CsK8Br [I4/mmm] / r²SCAN / unscreened plasma frequency ω_p from the r²SCAN functional: 3.12 eV / r2SCAN resistivity of a square wire of width 8 nm at 300 K: 26.0 μΩ-cm / r2SCAN electron-phonon resistivity at 77 K in the Ziman approximation: 2.30 μΩ-cm / Drude mean free time of electrons at 300 K from the r2SCAN functional: 52.2 fs / phonon-limited temperature coefficient of resistivity α (r2SCAN, 300 K): 0.337 % per K / resistivity anisotropy ρ_max/ρ_min: 18.70
Bi8AuPd3 [R-3, No. 148] / the bands' velocities (r2SCAN, with PBEsol's spin-orbit correction) / unscreened plasma frequency ω_p from the r²SCAN functional: 2.62 eV
Ni3MgB2 [Cccm, No. 66] / r²SCAN / unscreened plasma frequency ω_p from the r²SCAN functional: 3.28 eV / r2SCAN resistivity of a square wire of width 8 nm at 300 K: 27.0 μΩ-cm / r2SCAN electron-phonon resistivity at 77 K in the Ziman approximation: 2.58 μΩ-cm / Drude mean free time of electrons at 300 K from the r2SCAN functional: 18.6 fs / phonon-limited TCR at 300 K: 0.430 % per K / ρ_max/ρ_min over crystal directions in r2SCAN: 2.70
Zn5MoHf6 [Cmmm, No. 65] / r²SCAN / unscreened plasma frequency ω_p from the r²SCAN functional: 2.68 eV / r2SCAN resistivity of a square wire of width 8 nm at 300 K: 58.8 μΩ-cm / r2SCAN electron-phonon resistivity at 77 K in the Ziman approximation: 10.78 μΩ-cm / Drude mean free time of electrons at 300 K from the r2SCAN functional: 11.6 fs / phonon-limited temperature coefficient of resistivity α (r2SCAN, 300 K): 0.352 % per K / ρ_max/ρ_min over crystal directions in r2SCAN: 2.19
HfScN2 [I41/amd, No. 141] / r²SCAN / unscreened plasma frequency ω_p from the r²SCAN functional: 6.78 eV / r2SCAN resistivity of a square wire of width 8 nm at 300 K: 19.9 μΩ-cm / r2SCAN electron-phonon resistivity at 77 K in the Ziman approximation: 0.78 μΩ-cm / Drude mean free time of electrons at 300 K from the r2SCAN functional: 9.6 fs / phonon-limited temperature coefficient of resistivity α (r2SCAN, 300 K): 0.477 % per K / ρ_max/ρ_min over crystal directions in r2SCAN: 1.17
Li4B3C5 [P-6m2] / r²SCAN / unscreened plasma frequency ω_p from the r²SCAN functional: 2.47 eV / r2SCAN resistivity of a square wire of width 8 nm at 300 K: 40.9 μΩ-cm / r2SCAN electron-phonon resistivity at 77 K in the Ziman approximation: 0.31 μΩ-cm / Drude mean free time of electrons at 300 K from the r2SCAN functional: 56.6 fs / phonon-limited TCR at 300 K: 0.698 % per K / ρ_max/ρ_min over crystal directions in r2SCAN: 5.30
antiperovskite InLu3N, spin-orbit: if heavy / the bands' velocities (r2SCAN, with PBEsol's spin-orbit correction) / unscreened plasma frequency ω_p from the r²SCAN functional: 3.35 eV
NbTi2Si [Cmcm, No. 63] / r²SCAN / unscreened plasma frequency ω_p from the r²SCAN functional: 3.09 eV / r2SCAN resistivity of a square wire of width 8 nm at 300 K: 47.1 μΩ-cm / r2SCAN electron-phonon resistivity at 77 K in the Ziman approximation: 4.69 μΩ-cm / Drude mean free time of electrons at 300 K from the r2SCAN functional: 12.5 fs / phonon-limited temperature coefficient of resistivity α (r2SCAN, 300 K): 0.386 % per K / resistivity anisotropy ρ_max/ρ_min: 1.75